DFT results

formula, space group, system, theory, remark, "change in the relaxed work of separation per Co atom (its segregation energy from the crystal to the new surface, negative if it embrittles) [eV]", relative change in the relaxed work of separation (from the pure crystal's) [%], relaxed work of separation (both faces together) [J/m²]
molybdenum silicide (MoSi2), "I4/mmm, #139", "decohesion at a (001) layer of cobalt atoms substituting for molybdenum, C11b structure, 2.44 Co per nm² or 1 per 4 primitive cells of the plane, charge-neutral cell, cleaved between atomic planes 1.33 Å apart, Si-terminated on both sides", PBEsol on rescaled r2SCAN geometries, not checked against measurements, -1.70, -12.7, 4.61